Computed values

| crystal | case | functional | remark | wave number (harmonic) [cm⁻¹] |
|---|---|---|---|---|
| hydroxylated α-cristobalite SiO$_2$(101) (single silanols, 4.9 OH/nm²) | band of the O-H stretch of hydrogen-bonded OH bonded to Si (the higher in wavenumber of 2 such; one mode per cell) at the reacting site after the step Hf-O-H* + AlMe3 → Hf-O-AlMe2* + CH4 (earlier: HfCl4 binds at O-H and loses Cl as HCl, then H2O replaces the grafted group's Cl with OH, releasing HCl (three times)), cell area 1.6 nm² | rev-vdW-DF2 | such values missed their lab check in r2SCAN+rVV10; the product may have lower forms | 3399 |